hafnium vanadium oxide (HfVO₄) in Cmmm, no. 65, 1/1 SL
functional: r2SCAN
density: 7.302 g/cm³
mean distance to the nearest neighbour: 1.952 Å
lattice constant a: 6.486 Å
lattice constant b: 6.595 Å
lattice constant c: 3.120 Å
mean distance from V to its 6 nearest neighbours: 1.955 Å

PtPdSiGe in Pc, no. 7, 2/2 SL
functional: PET-OMAD-S (machine-learned potential)
energy of formation: -0.6 eV/atom

GeBrI, sheet, two layers, turned 180°, I over Br
functional: LDA
remark: doubtful
ionization energy: 6.6 eV

Ru2RhNiAl4 in Pmm2
functional: WC
density of states within about 0.4 eV of the Fermi level: 0.322 states/eV per atom